Calculated properties

hexagonal NiMnSi, at 1.5 GPa / r²SCAN (remark: doubtful) / element-resolved orbital moment for the most magnetic element: 0.005 μB
orthorhombic Al5AuMoW in Pmm2 / HSE06 / theoretical band gap E_g: 0.0 eV
hexagonal Al3Au2IrHf3 in P-62m / PET-OMat-S (machine-learned potential) / E_form: -0.8 eV atom⁻¹
SrCaF4 in P4/mmm, -3% biaxial strain in the (001) plane / DD-RSH-CAM / theoretical band gap E_g: 13.1 eV